Compound, System, Functional, Remark, Log10 of an upper bound on the high-pressure rate constant in s⁻¹ (200 °C), Log10 of an upper bound on the high-pressure rate constant in s⁻¹ (300 °C), Log10 of an upper bound on the high-pressure rate constant in s⁻¹ (400 °C)
gas-phase reaction MnCp(CO)2(thf) → MnCp(CO)(thf) + CO, thf: tetrahydrofuran, a collision-limit estimate on ωB97M(2)//PBE0-D3(BJ), not checked against measurements; far from the other functionals; a ground state's spin is unsure, -17.1, -10.5, -5.9